Computed values

We ran EV93 on CoPt2Cu2Al [Fmm2] (at 3 GPa) and found that its density of electronic states g(E) within roughly 0.2 eV on either side of the Fermi level is 0.812 states/eV per atom, its DOS spin polarization near E_F is -32.60 % and its maximum site-projected spin moment is 1.421 Bohr magnetons.
When orthorhombic Rh3Pt4 [#71] is calculated with r2SCAN, the density of electronic states g(E) within roughly 0.2 eV on either side of the Fermi level is 1.728 states/eV per atom.